| Compound | Space group | Case | Method | Result |
|---|---|---|---|---|
| ordered Mg₀.₂₅Zn₀.₇₅O | Pm-3m | - | DFT (r2SCAN) | density 6.14 g/cm³; energy above competing phases 74 meV/atom; cohesive energy 4.08 eV/atom |
| InSbTe | P-3m1 | - | linear response in r2SCAN | electron-phonon coupling λ 0.90 |
| NiGe₄As₂ | Pnma | (100) facet, NM calculation | DFT (r2SCAN) | surface energy 0.56 J/m2 |
| Cs₂TlGe₃F₉ | P1 | - | DFT (r2SCAN) | static permittivity 9.2 |
| Li₃LaBi₂Te₂O₁₂ | I4₁/acd | - | DFT (r2SCAN) | density 6.74 g/cm³; energy above competing phases -1 meV/atom; cohesive energy 4.46 eV/atom |
| CaY₂S₄ | Fd-3m | - | DFT (r2SCAN) | calculated band gap 2.92 eV |
| ordered Sr₀.₅Ca₀.₅O₂ | C2/m | gap: HSE06, wavelength: 589, thickness: 500 | r2SCAN with independent particles and HSE06's gap, at 589 nm | refractive index at 589 nm, if that lies below the direct gap 1.78; birefringence at 589 nm, if that lies below the direct gap 0.179 |
| ordered CaSn₀.₅Ge₀.₅Te₂ | Imma | - | r2SCAN+rVV10 | shear modulus 28 GPa; Young's modulus 70 GPa |
| Re₂B | C2/m | - | DFT (r2SCAN) | bulk modulus 388 GPa |
| LuZrBi₂ | R-3m | - | DFT (r2SCAN) | energy of formation -0.60 eV/atom |
| YBiTeO6 | P212121 | - | hybrid DFT (HSE06) | calculated band gap 4.26 eV |
| K2B2S5 | Pbcn | temperature: 300 | Boltzmann equation in PET-MAD, on a structure that the potential relaxed and DFT didn't | share of the lattice thermal conductivity that is tunnelling between modes at 300 K by the Boltzmann equation in a learned potential 53.13 %; share of the heat-carrying phonons' scattering that is by four-phonon collisions at 300 K by the Boltzmann equation in a learned potential 18.4 %; free path beyond which half of the heat is carried at 300 K by the Boltzmann equation in a learned potential 5.1 nm; lattice thermal conductivity along a at 300 K by the Boltzmann equation in a learned potential 0.57 W/(m K); lattice thermal conductivity along b at 300 K by the Boltzmann equation in a learned potential 0.40 W/(m K); lattice thermal conductivity along c at 300 K by the Boltzmann equation in a learned potential 0.38 W/(m K) |
| ordered Ba₀.₅Ca₀.₅N₂ | C2/m | - | DFT (LDA) | bulk modulus 86 GPa |
| CaPt3S4 | Pm-3n | - | hybrid DFT (HSE06) | calculated band gap 0.37 eV |
| Fe₈NiPd₃ | P4/mmm | - | DFT (r2SCAN) | net moment 2.10 μB/atom |
| P2S3 | P2/c | temperature: 300 | r2SCAN+rVV10 | lattice thermal conductivity along c at 300 K by the Boltzmann equation in r2SCAN 0.67 W/(m K) |